substitutional Si on the Ru site at the RuAl(110)/Ti(0001) coincidence interface, 1 solute per 1.26 nm², 10:18 surface unit cell match, twist angle 5.3°, Ti strain -2.2% and -4.2% by r²SCAN (remark: not checked against measurements; an idealized interface, with no sites tried inside the Ti; the conductor would break within itself first) → energy to move a solute from a substitutional site in bulk RuAl to the RuAl fracture surface (negative if bound) -1.41 eV
tetragonal rutile tin dioxide, Y dopant on a Sn site, charge +1, spin 1, about C2v symmetry, nucleus: Y with 6 O at 2.12 to 2.40 Å, part of the defect, 2.4 Å from the atom with the most spin by DD-PBE0 on HSE06 geometries → spin-up minus spin-down electron count in the atom's Voronoi cell -0.011 electrons
amorphous InZnO_x (In/Zn = 1/1), O atom (bonded to 4 In; 3.51 Å from the defect) at interstitial H (charge +1; as a hydroxyl; nearest metals In at 2.6 Å, In at 2.7 Å, In at 2.8 Å, Zn at 3.0 Å and In at 3.1 Å) by HSE06 on r2SCAN geometries (remark: such values missed their lab check; a learned potential made the glass) → ¹⁷O quadrupolar coupling constant C_Q -1.65 MHz
wurtzite zinc oxide, oxygen–zinc divacancy, total spin moment of 1 μB in the +1 charge state and 0 μB in the 0 charge state by HISS + one-dimensional multiphonon theory with HSE06 coupling (remark: near or past the s-wave limit, so it only shows fast capture; such values missed their lab check badly, and real capture can be far faster) → direct nonradiative multiphonon hole capture cross section at T = 300 K, initial charge state 0 7.7e-14 cm²
hydroxylated monoclinic HfO2 (-111) facet with 2.3 terminal OH and 2.3 μ-OH groups per nm², C atom (bonded to O and Cr, and to O of the surface) of intact adsorbed Cr(CO)6, at a coverage of 0.76/nm² by HSE06 ΔSCF on r2SCAN+rVV10 geometries (remark: not checked against measurements; a bond of the surface opens; less sure, as electrons probably drifted into a level that the hole pulls down) → C 1s core-level shift with respect to the C atom bound to O and Cr in gaseous Cr(CO)6 -1.30 eV
(100) surface of HfF4, reaction Hf(tfac)* + F* + Htfac(g) → Hf(tfac)2* + HF(g) (tfac = trifluoroacetylacetonate) at a top Hf atom (originally bonded to 6 F), periodic surface cell, 1.52 nm² in area by RPBE//r2SCAN+rVV10 (remark: not checked against measurements; a state may be metastable) → reaction energy of the ligand's uptake 1.09 eV
bare monoclinic ZrO2(001) slab, etch step *OH + *OH → *O + H2O(g) (H2O forming from OH and a neighbouring OH; once the site has reacted with 2 HCl), simulation box with 1.07 nm² in-plane area by transition-state theory on rev-vdW-DF2//r2SCAN+rVV10 (remark: not checked against measurements; the initial surface may have a lower form; the products lie above the transition state; the surface is metastable, as it has a lower form) → log (base 10) of the elementary rate constant for barrier crossing, in 1/s, at a temperature of 25 °C -5.7, log (base 10) of the elementary rate constant for barrier crossing, in 1/s, at a temperature of 250 °C 2.3, log (base 10) of the elementary rate constant for barrier crossing, in 1/s, at a temperature of 600 °C 6.6
a-C:H (36% H) containing one added Ge atom, charge state 0, averaged over the lowest-energy site in each cell by r²SCAN (remark: not checked against measurements; the glass is a bond-switching model; the glass settled further in some cells) → E_sol vs. bulk Ge 1.95 eV, solution energy referenced to the isolated Ge atom -1.92 eV
CaO (calcium oxide) [Fm-3m], sheared along [11-2] on (111), cell otherwise free to relax by r²SCAN → separation of the calcium–oxygen neighbours most extended by the load when sheared to 17.5% strain 2.525 Å
sapphire (alumina), complex formed by a C dopant on an Al site and an Al-site vacancy, charge +1, spin 3/2, about C1 symmetry, nucleus: C with 3 O at 1.28 to 1.29 Å, part of the defect, 6.88 Å from the atom with the most spin by HSE (remark: a state with opposed spins is lower; the ground state is unsure) → isotropic HFCC for ¹³C 0.01 MHz, ¹³C anisotropic hyperfine parameter b (A∥ = a + 2b) 0.29 MHz, spin-up minus spin-down electron count in the atom's Voronoi cell 0.000 electrons
porous OSG (SiCOH) network of composition Si27C18O45H54 with three Si atoms for every two methyl groups, reaction Si-O + H2S → Si-SH + H-O of one molecule with one Si-O bond, mean from a sample of 3 typical bonds by r2SCAN+rVV10 (remark: barely checked against measurements; the glass is a bond-switching model; probably about 0.2 eV too low, to judge by coupled cluster on molecules) → transition state energy E_TS (referenced to the free gas and pristine glass) 1.85 eV, transition-state energy above the molecule's lowest state beside the bond 2.20 eV
IrO2 [P42/mnm], Pt on Ir's site by PBEsol on r2SCAN geometries (remark: not checked against measurements) → solution energy of Pt relative to bulk Pt and bulk Ir 1.07 eV
HfZrO4 [Pc], Y on Zr's site, net spin 2 μB at charge +1 and 1 μB at charge 0 by DD-r2SCAN (remark: the same atoms are lower as another defect; from an extrapolated curve; such values missed their lab check) → ΔE_rel at q = +1, initial geometry q = 0 1.11 eV, Huang–Rhys factor for lattice relaxation after the charge-state change 0 → +1, evaluated in charge state +1 31
amorphous In-Zn oxide (In:Zn = 2:1), H atom (of a hydroxyl; nearest O at 0.967 and 2.71 Å; its O has Zn at 2.02 Å (which has 4 O), Zn at 2.09 Å (4 O), In at 2.33 Å (6 O)) at interstitial H (charge +1; as a hydroxyl; nearest metals Zn at 2.4 Å, Zn at 2.5 Å, Zn at 2.5 Å, In at 2.8 Å and Zn at 2.9 Å) by r²SCAN (remark: such values missed their lab check, which had only other elements; a learned potential made the glass) → ²H quadrupolar coupling constant (C_Q) 0.303 MHz, asymmetry parameter of the nuclear quadrupole interaction 0.01
interstitial-type O defect near the boundary of non-crystalline HfO2 on non-crystalline InGaZn4O7, at a depth of 2.4 Å in amorphous HfO2 from interface 1, bonded to 3 Hf + 1 O for q = +2 and to 4 Hf for q = -2 by r²SCAN (remark: one site in one model; the glass itself may hold the carrier; the defect moves or rebonds away from this site; the same calculation in HSE06 missed its lab check) → +2/0 trap level above the valence band edge of amorphous InGaZn4O7 0.23 eV
Au diffusing along the Σ11 (113)[1-10] STGB of fcc Ir by RPBE (remark: the same calculation in r2SCAN missed its lab check) → E_m of the substitutional Au–Ir vacancy pair along [1-10] 1.60 eV, E_m of the substitutional Au–Ir vacancy pair along [33-2] 2.49 eV
wurtzite gallium nitride [P63mc], complex formed by an As dopant on a N site and a F dopant on a N site, charge +1, spin 1/2, about C1 symmetry, nucleus: F with 3 Ga at 1.99 to 2.29 Å, part of the defect, 2.54 Å from the atom with the most spin by PBEsol on HSE06 geometries (remark: this charge is never the stable one; in a test radical the isotropic part was over 25% off the all-electron value) → ¹⁹F isotropic hyperfine interaction A_iso 933 MHz, ¹⁹F dipolar hyperfine coupling T (A∥ = A_iso + 2T) 95.3 MHz
initially bare amorphous InGaZnO4, then modified (added HBr: 1.7 per nm²), recoil ejection of Br from the surface, kick along the outward normal to the Br atom, which has 1 Br-Ga bond to the surface and lies 0.52 Å below the highest atom, 1.16 nm² cell at 0 K by RPBE on r2SCAN geometries (remark: not checked against measurements; a learned potential made the glass) → neutral Br removal energy at frozen geometry 3.45 eV
reaction Ni(Me-amd)2* → Ni(Me-amd)* + Me-amd* on Al-terminated NiAl(100), Me-amd: N,N'-dimethylacetamidinate by r2SCAN+rVV10//rev-vdW-DF2 (remark: this method puts whole depositions too far uphill) → surface reaction energy ΔE, each adsorbate in its own cell -0.75 eV
free monolayer of h-BN, one impact of a neutral 35 eV Ar atom, incident along the normal, aimed at a point 0.1 Å from the middle of the widest gap between the top atoms, on a line that passes 1.35 Å from N at the top and 1.38 Å from B at the top, slab at 0 K by r2SCAN molecular dynamics (remark: one trajectory, not a mean) → maximum depth d_max of Ar below the topmost host atom (negative above it) -0.28 Å, closest-approach distance r_min of the projectile to any boron atom 1.72 Å, closest-approach distance r_min of the projectile to any nitrogen atom 1.85 Å, highest single-atom boron recoil energy in the target 2.21 eV, highest single-atom nitrogen recoil energy in the target 4.27 eV
cyclo[C(CH3)(SiCl2)CHCHCHCH](ads) → MeCp(ads) + SiCl2(ads) on HfSi(210) with Si termination (b < c < a setting) by optB88-vdW//rev-vdW-DF2 (remark: not checked against measurements) → surface reaction energy ΔE, each adsorbate in its own cell -0.66 eV
diamond(100)-(2×1), with one H on each dimer atom, after replacing 15.8 H per nm² by F, removal of one surface atom as CF4(g), periodic surface cell, 1.01 nm² in area by RPBE//r2SCAN+rVV10 (remark: not checked against measurements; an upper bound) → E_removal (easiest site found, any ligands from the surface) 5.45 eV
clean Pt(111) surface, C atom (bonded to 3 H and C) of intact adsorbed acetic acid, at a coverage of 0.94/nm² by r2SCAN ΔSCF on r2SCAN+rVV10 geometries (remark: not checked against measurements) → initial-state term of ΔE_B(C 1s) relative to C bonded to 3 H and C in gaseous AcOH (adsorbate-free work function φ added to the surface E_B) 1.37 eV
cubic yttrium oxide [Ia-3], Ca dopant on an Y site, Wyckoff 8a site, 6-fold coordinated by O, mean neighbour distance 2.28 Å by HSE (remark: the host's gap may be too narrow; not checked against measurements) → E(+/−) - E_VBM 0.83 eV, E_CBM - E(+/−) 4.83 eV